At the DFT-HSE06 level, KBaHgBi (F4̄3m) shows a volume per atom of 37.7 Å³/atom. At the DFT-HSE06 level, Cu₃AgAl₄O₈ (R3̄m) shows a bulk modulus B of 179 GPa.